Simulation summary

compound & system & functional & remark & d$_{min}$(P_ads···O_surf), nonbonded [angstrom] & maximum adsorption-induced P–H bond length change [angstrom] \\
\hline
PH$_3$ adsorbed at the a-SiO$_2$ surface with an F density of 4.1 per nm² & molecularly adsorbed at 0.69 per nm² & r2SCAN+rVV10 & one small patch, and a learned potential made the glass; the surface is metastable, as it has a lower form & 3.21 & -0.002 \\
PH$_3$/β-Si$_3$N$_4$(0001) with 6.0 OH and 6.0 NH per nm² & molecularly adsorbed at 0.67 per nm² & r2SCAN+rVV10 & the surface is metastable, as it has a lower form & 3.18 & -0.002 \\